Zn16ZrTi7O32 [#12] / r2SCANh / theoretical energy gap 2.91 eV
TiSeCl [#11] / r2SCAN+rVV10 / ρ 4.11 g cm⁻³ / E_compound − E_competing phases 42 meV atom⁻¹ / cohesive energy 4.59 eV atom⁻¹ / DOS(E_F) 0.26 per eV per atom
PbZrO4 [Cmmm] / G₀W₀@r2SCAN / theoretical electronic energy gap E_g in the G0W0 approximation 2.63 eV
Ti2TaC2 [#12] / r²SCAN / equilibrium crystal shape (ECS) elongation 1.11 / equilibrium morphology flatness 1.064 / percentage area of the main crystallographic form in the equilibrium habit 32 % / area-weighted mean surface energy from the Wulff construction 2.17 J/m2 / nanoparticle formation energy (size 5 nm) -0.563 eV atom⁻¹ / sphericity Ψ of the equilibrium particle shape 0.83